Formula, Space group, Case, Theory, Electron band mass [m0]
ZnAc₂O₄, "I4/mmm, tetragonal", -0.5% biaxial strain in the (001) plane, PBEsol, 0.48